Calculated properties

Formula & Symmetry & System & Method & Remark & Si-29 contact hyperfine constant [MHz] & Axial component b of the ²⁹Si hyperfine tensor (A∥ = a + 2b) [MHz] \\
\hline
α-quartz SiO$_2$ & P3$_2$21, No. 154 & N$_{O}$-As$_{Si}$ complex, charge -1, spin 1/2, about C1 symmetry, nucleus: Si with 4 O at 1.60 to 1.63 Å, 3.08 Å from the atom with the most spin & HSE06 & this charge is never the stable one; the isotropic part lacks core polarization & 11.4 & -0.85 \\
4H-SiC & P6$_3$mc, No. 186 & V$_{C}$-Si$_{C}$ complex, 4H polytype, charge -1, spin 1/2, on the quasi-cubic site of C and the quasi-cubic site of C, about C1 symmetry, nucleus: Si with 4 Si at 2.17 to 2.22 Å, part of the defect, 3.35 Å from the atom with the most spin & r²SCAN on HSE06 geometries & the isotropic part lacks core polarization & 2.08 & 0.46 \\
diamond cubic Si & Fd-3m & S on Si's site next to a vacancy of Si, charge -1, spin 1/2, about Cs symmetry, nucleus: Si with 4 Si at 2.36 to 2.40 Å, 4.14 Å from the atom with the most spin, mean of 2 alike & DD-PBE0 on HSE06 geometries & sensitive to the k-mesh; rough, as it's sensitive to the k-mesh; the isotropic part lacks core polarization & -26.6 & -3.64 \\
β-Si3N4 & P63/m & interstitial Ti, charge +1, spin 3/2, about S6 symmetry, nucleus: Si with 4 N at 1.71 to 1.76 Å, 2.82 Å from the atom with the most spin, mean of 6 alike & HSE06 & the isotropic part lacks core polarization & -0.18 & -0.83 \\
zinc-blende Si$_{0.5}$Ge$_{0.5}$ & - & H$_{i}$-V$_{Si}$ complex, an ordered alloy, charge 0, spin 1/2, about Cs symmetry, nucleus: Si with 4 Ge at 2.40 to 2.41 Å, 6.08 Å from the atom with the most spin, mean of 2 alike & r²SCAN on HSE06 geometries & the isotropic part lacks core polarization & -14.4 & -2.50 \\
Si2N2O & Cmc21 & Al on Si's site next to interstitial H, charge +1, spin 1/2, about C1 symmetry, nucleus: Si with 1 O at 1.61 Å and 3 N at 1.70 to 1.77 Å, 1.77 Å from the atom with the most spin & DD-PBE0 on HSE06 geometries & the isotropic part lacks core polarization & 27.7 & 0.37 \\
m-HfO$_2$ & - & V$_{O}$-Si$_{Hf}$ complex, charge +1, spin 1/2, on the O site with 3 Hf at a mean 2.08 Å, about C1 symmetry, nucleus: Si with 4 O at 1.67 to 1.72 Å, part of the defect, 3.33 Å from the atom with the most spin & HSE06 & this charge is never the stable one; the isotropic part lacks core polarization & 2.02 & -0.40 \\